{"compound": "Nb5Te", "space_group": "Cmmm", "method": "DFT-PBEsol", "average volume per atom [Å³/atom]": 18.0}
{"compound": "K2PdH6", "space_group": "Fm-3m", "method": "PET-MAD-S 1.6 (machine-learned potential)", "G_Hill [GPa]": 12.14, "VRH Young's modulus [GPa]": 29.72, "elastic tensor component C11 [GPa]": 34.29, "elastic tensor component C12 [GPa]": 9.73, "elastic tensor component C44 [GPa]": 12.05, "polycrystalline Poisson's ratio ν (Hill average)": 0.224}
{"compound": "ZnGa2Se4 (zinc gallium selenide)", "space_group": "P-42m", "method": "TPSSh", "theoretical largest E_g near the Fermi energy [eV]": 1.982, "theoretical E_gap (HOMO-LUMO) [eV]": 1.982, "lab value": "ZnGa2Se4 (phase not stated): band gap 2.2 eV (298 K, approximate)"}
{"compound": "AlTaHf2C3", "space_group": "R3m", "system": "neutral Al vacancy, simulation box of 28 atoms", "method": "DFT-PBEsol", "near-Fermi-level density of states (DOS, window half-width ≈ 0.4 eV) [states/eV per atom]": 0.342}
{"compound": "TiCoPtGa", "space_group": "R3m", "system": "Al substituting for Ga, 1 in 8", "method": "PBEsol+DMFT", "max. long-lived d moment (PM state) [Bohr magnetons]": 1.252, "max. instantaneous d moment [Bohr magnetons]": 1.665}
{"compound": "Ni3Ge2", "space_group": "R-3m", "system": "(0001) surface, 18.3 Å film", "method": "DFT-PBEsol", "near-Fermi-level density of states (DOS, window half-width ≈ 0.2 eV) [states/eV per atom]": 0.598}
{"compound": "ordered Hg0.5Zn0.5S0.25Te0.75", "space_group": "Cm", "method": "DFT-r2SCAN", "remark": "doubtful: the gap is so narrow that the bands may be inverted", "conduction-band effective mass [m_e]": 0.04}
{"compound": "NiCoLa", "space_group": "P-6m2", "system": "neutral Ni on the Co site, simulation box of 24 atoms", "method": "DFT-PBEsol", "remark": "doubtful: the average over energy may be far from the value at the Fermi level itself, and can even change the other way", "near-Fermi-level density of states (DOS, window half-width ≈ 0.4 eV) [states/eV per atom]": 1.018}
{"compound": "SnInSr2(110) slab", "space_group": "Fm-3m", "system": "film thickness 8.5 Å", "method": "DFT-r2SCAN", "near-Fermi-level density of states (DOS, window half-width ≈ 0.2 eV) [states/eV per atom]": 0.544}
{"compound": "HfTi2Fe3Rh3Ga3", "space_group": "Imm2", "method": "DFT-r2SCAN", "formation energy per atom [eV/atom]": -0.57}
{"compound": "SbTeBr", "space_group": "C2/m", "system": "As substituting for Te, 1 in 12", "method": "HSE06+D3(BJ)", "theoretical largest E_g near the Fermi energy [eV]": 1.087, "theoretical E_gap (HOMO-LUMO) [eV]": 0.000}
{"compound": "CaZn2Al2", "space_group": "P4/nmm", "system": "(110) surface, 8.3 Å film", "method": "DFT-r2SCAN", "mean nearest-neighbour distance [angstrom]": 2.668, "height difference between the highest and lowest nuclei in the film [angstrom]": 6.722, "smallest interatomic separation [angstrom]": 2.492}
{"compound": "Ag2W5", "space_group": "C2/m", "method": "DFT-PBEsol", "near-Fermi-level density of states (DOS, window half-width ≈ 0.2 eV) [states/eV per atom]": 0.514}
{"compound": "CrTiC(11-20) slab", "space_group": "R3m", "system": "film thickness 5.9 Å", "method": "DFT-r2SCAN", "near-Fermi-level density of states (DOS, window half-width ≈ 0.2 eV) [states/eV per atom]": 0.682}
{"compound": "Sr5Ga5Bi", "space_group": "P-6m2", "method": "SG4", "near-Fermi-level density of states (DOS, window half-width ≈ 0.4 eV) [states/eV per atom]": 0.322}
{"compound": "MnCu2SiSe4", "space_group": "I-42m", "method": "DFT-PBEsol", "largest local magnetic moment (spin contribution) [Bohr magnetons]": 4.167}